Simulation summary

formula; symmetry; measured; theory; enthalpy of formation [eV atom⁻¹]
Ba6SrZr(BO3)6; #148; -; r2SCAN; -3.10
ZrIrSi; #62; -; LDA; -1.18
CsSrP; #129; -; r2SCAN; -0.91
Pr2BiTe; I41/amd; -; r2SCAN+rVV10; -1.49
Zr4NbC4; #87; -; PBEsol; -0.80
Au2TlBi4; #136; -; r2SCAN+rVV10; 0.07
chalcopyrite MgSiAs2; I-42d; -; r2SCAN+rVV10; -0.41
Ta2Se2S; P21/m; -; r2SCAN; -0.97
Sr8Y3BiCu8Nb4O32; #1; -; r2SCAN+U; -2.57
Sr3In4Pb; Cmcm; -; PBEsol; -0.52
CuGaSiSe4; #82; -; r2SCAN+rVV10; -0.53
Sc4C3; #220; -; r2SCAN+rVV10; -0.67
CoHF3; #14; -; r2SCAN+rVV10; -1.99
Sc3GaN2; #194; -; r2SCANh; -1.66
Bi8SnGe5O24; #82; -; r2SCANh; -1.55
ZrSnF6; #13; -; r2SCAN; -3.43
Ti2BeSi2; #127; -; r2SCAN; -0.48
fluorite-type barium dichloride; -; BaCl2 (Pnma): formation enthalpy -860 kJ/mol (standard enthalpy, from Born-Haber cycle data); r2SCAN+rVV10; -3.01
wurtz-kesterite Li2ZnSnSe4; -; -; r2SCAN+rVV10; -0.93
Ni5S8; #216; -; r2SCAN+rVV10; -0.42
ZnSiSb2; I-42d; -; r2SCAN+rVV10; 0.00
CaSn2P2; #166; -; vdW-DF3-opt2; -0.58
CsV2Br6; #162; -; r2SCAN+rVV10; -1.40
Ca3Ni4Si4; Immm; -; r2SCAN; -0.58